{"compound": "SiH3(NiPr2) on a free-standing WSe2 monolayer", "system": "coverage 0.66 per nm², intact", "method": "r²SCAN+rVV10", "nearest nonbonded approach of adsorbate H to surface Se [angstrom]": 3.07}